## Ti2CN (R-3m)
r2SCAN meta-GGA results
formation energy: -1.50 eV per atom

## Si: silicon with 2 C and 2 O added, structure b14e8a
r2SCAN meta-GGA results
energy from the start: -0.16 eV

## NiPdO4 (P2/c, #13)
r2SCAN meta-GGA results
density: 5.71 g/cm³
energy above competing phases: 40 meV/atom
cohesive energy: 3.99 eV/atom

## Pt6In2Ga2B (R-3m, #166)
r2SCAN meta-GGA results
calculated band gap: 0.00 eV

## ThN2H2 (Pnma, #62)
r²SCAN+rVV10 results
density: 7.67 g/cm³
energy above competing phases: -22 meV/atom
cohesive energy: 5.22 eV/atom
observed: ThN2H2 (R-3m): density 7.01 g/cm³ (powder, X-ray density)

## BaBiO2I (Cmcm, #63)
r2SCAN meta-GGA results
density-of-states mass of the electrons: 0.88 mₑ
electron mass in the lightest direction: 0.39 mₑ
electron mass in the heaviest direction: 2.76 mₑ
electrons' distance to the next band at their edge: 0.75 eV
density-of-states mass of the holes: 5.11 mₑ
hole mass in the lightest direction: 1.27 mₑ

## WSe2: monolayer WSe2 with 2 O added and 1 Se removed, structure e770d3
r2SCAN meta-GGA results
energy from the start: 0.18 eV

## Nb3Os2CuSn3 (Cc, #9)
r2SCAN meta-GGA results
formation energy: -0.17 eV per atom